Formula	Space group	Theory	Result
tetragonal LaRh4B4	#86	r²SCAN	net magnetization 0.00 Bohr magnetons per atom
monoclinic CaYbH4	#11	r²SCAN	mean atomic volume 11.4 Å³/atom
tetragonal Sr2PtIrO5	#123	r²SCAN	heat of formation -1.69 eV per atom
monoclinic Li2MgSnS4	#7	HSE06 with spin-orbit coupling	calculated energy band gap 3.64 eV
monoclinic MnSn2F6	#14	r²SCAN+U	largest local moment 4.27 μB; saturation magnetization 0.00 T; FM stabilisation energy against the most favourable competing order -1 meV per magnetic atom
triclinic CuRuF8	#2	r²SCAN	largest local moment 1.50 μB; saturation magnetization 0.00 T; FM stabilisation energy against the most favourable competing order -11 meV per magnetic atom
tetragonal Fe2CoZnC	#123	PBE	D_calc 7.76 g/cm3; energy above the lowest-energy combination of other phases 50 meV/atom; cohesive energy E_c 4.76 eV per atom; N(E_F) 0.68 per eV per atom
tetragonal TiPt2	#139	r²SCAN+D4	mean atomic volume 15.2 Å³/atom
orthorhombic lithium tetrafluoroaurate	#70	r²SCAN+U	calculated energy band gap 2.85 eV
monoclinic Ti3F11	#5	r²SCAN+U	mean atomic volume 18.2 Å³/atom
orthorhombic PBrCl2	#62	r²SCAN+D4	D_calc 2.54 g/cm3; energy above the lowest-energy combination of other phases 2 meV/atom
tetragonal Tb4O4BrCl3	#99	PBE	mean atomic volume 21.1 Å³/atom